At the PET-OMAD-S (machine-learned potential) level, In2Ga2AlSb5 (indium gallium aluminum antimonide) (C222) shows a Hill shear modulus of 23.18 GPa, an isotropic Young's modulus in the Voigt–Reuss–Hill (VRH) scheme of 59.17 GPa, a highest Gamma-point phonon wavenumber of the calculated cell of 301.0 cm-1, a relative energy vs. C2 ordering of 0.344 meV atom⁻¹, a Poisson's ratio (Voigt–Reuss–Hill average) of 0.276 and a Vickers hardness predicted by an empirical model of 3.501 GPa.